Within r2SCAN+rVV10, Ac6IrI10 (P-1) is found to have a mean atomic volume of 45.5 A^3/atom.